Task: estimate the r2SCAN+rVV10 result for benzene adsorbed on bare monoclinic WO3(001) (associative (non-dissociative) adsorption at 0.92 nm⁻²).
Answer: minimum nonbonded C(ads)···W(surf) distance 3.26 angstrom